| formula | space group | case | functional | formation energy [eV/atom] | experiment |
|---|---|---|---|---|---|
| Cs2SnGeI6 | Amm2 | - | r2SCAN+rVV10 | -0.98 | - |
| NaZrO(BO3) | Pnma | - | r2SCAN | -2.90 | - |
| Rb2K7(BH4)2 | I-4m2 | - | PBEsol | -0.24 | - |
| Al(SO4)(OH) | C2/c | - | r2SCAN+rVV10 | -2.05 | - |
| Li7NbO4F4 | Fmm2 | - | HSE06 | -2.75 | - |
| Hg2Te2SO8 | C2/c | - | HSE06 | -0.94 | - |
| LaTiO3F | Pnma | - | r2SCAN | -3.79 | - |
| Pd2Tl6S3 | P31m | - | r2SCAN+rVV10 | -0.28 | - |
| L11 PtCu | R-3m | - | r2SCAN | -0.18 | - |
| rock salt SnSe | Fm-3m | - | vdW-DF-cx | -0.45 | SnSe (Pnma): formation enthalpy = -21.7 kcal/mol, or -0.471 eV/atom (298 K, hot-zone calorimetry) |
| tetradymite Bi2Te2S | R-3m | - | r2SCAN | -0.33 | - |
| La3Si2I2 | Immm | - | r2SCAN+rVV10 | -1.20 | - |
| AcThBiSb | R3m | - | r2SCAN+rVV10 | -1.16 | - |
| KZnAuCl4 | C2 | - | r2SCAN+rVV10 | -1.33 | - |
| Nb2Sn4Sb | P4/mbm | - | r2SCAN | 0.21 | - |
| RhCuBe2 | Fm-3m | - | PBEsol | -0.43 | - |
| LaReSi | P4/nmm | - | PBEsol | -0.42 | - |
| CuAsTe | Pnma | - | r2SCAN+rVV10 | -0.05 | - |
| Ni4Pt2GaTe2 | I4mm | - | r2SCAN | -0.23 | - |
| HfMo8Ga | C2/m | no spin | r2SCAN | -0.04 | - |
| Na2TlTaSe4 | I-42m | - | r2SCAN+rVV10 | -0.99 | - |
| In3SbTe2 | I4/mmm | - | r2SCAN+rVV10 | -0.31 | - |
| La2HgS2Br4 | C2/m | - | r2SCAN | -1.89 | - |
| SrMo2P2 | I4/mmm | - | r2SCAN | -0.72 | - |
| Ga2S3 | R-3m | - | r2SCAN+rVV10 | -0.67 | Ga2S3 (Cc): formation enthalpy = -122.8 kcal/mol (298 K) |
| AgScS2 | R3m | - | r2SCAN+rVV10 | -1.43 | - |
| HgSO4 | Pmn21 | - | r2SCAN | -1.14 | formation enthalpy = -707.5 kJ/mol (298 K) |
| LiCu2Sn | P63/mmc | - | r2SCAN+rVV10 | -0.19 | - |
| hexagonal CdS | - | - | HSE06+D3 | -0.74 | formation enthalpy = -161.9 kJ/mol (greenockite, 298.15 K) |
| RhCuH4 | P4/mmm | - | r2SCAN | 0.12 | - |
| In2SbTe | P4/mmm | - | r2SCAN | -0.25 | - |
| KAcO2 | P63/mmc | - | PBEsol | -2.58 | - |